DFT results

Q: What does ωB97X-D3(BJ) give for gaseous TeOF4⁺ (doublet, cation of: tetrafluorooxotellurium)?
A: The zero-point energy is 0.335 eV, the lowest harmonic wavenumber is 92 cm-1 and the highest harmonic wavenumber is 800 cm-1.

Task: estimate the ωB97X-D3(BJ) result for gaseous WF5(SH)⁺ (doublet, cation of: pentafluoro(sulfanyl)tungsten).
Answer: zero-point energy 0.578 eV and highest harmonic wavenumber 2696 cm-1

Q: What does ωB97X-D3(BJ) give for gaseous HfCl2Br2⁺ (doublet, cation of: dibromodichlorohafnium)?
A: The zero-point energy is 0.109 eV, the lowest harmonic wavenumber is 52 cm-1 and the highest harmonic wavenumber is 447 cm-1.

Q: What does ωB97X-D3(BJ) give for gaseous Fe(C4H6)(CO)3⁻ (doublet, rearranged, anion of: (butadiene)tricarbonyliron)?
A: The zero-point energy is 3.023 eV.

Q: What does ωB97X-D3(BJ) give for gaseous NbOBr2 (name: dibromooxoniobium)?
A: The zero-point energy is 0.124 eV.

Q: What does ωB97X-D3(BJ) give for gaseous BrF⁻ (doublet, anion of: bromine monofluoride)?
A: The zero-point energy is 0.018 eV and the harmonic wavenumber is 293 cm-1.

Q: What does ωB97X-D3(BJ) give for gaseous YBr2(NH2) (name: amidodibromoyttrium)?
A: The zero-point energy is 0.705 eV, the lowest harmonic wavenumber is 49 cm-1 and the highest harmonic wavenumber is 3628 cm-1.

Task: estimate the ωB97X-D3(BJ) result for gaseous Rh(C5Me5)(cod)⁺ (doublet, cation of: (1,5-cyclooctadiene)(pentamethylcyclopentadienyl)rhodium).
Answer: zero-point energy 11.146 eV